Q: What does r²SCAN+rVV10, from the Fermi surface give for GaAuMg (P6̄2m)?
A: The mean plasma frequency is 5.91 eV.